Computed values

crystal  space group  theory  V/N [A^3/atom]
cubic TaTiW2  Fm-3m  optB88-vdW  16.5